We ran LDA (VWN) on HfZrSnTe6 (P3m1) and found that its calculated band-gap energy is 0.00 eV.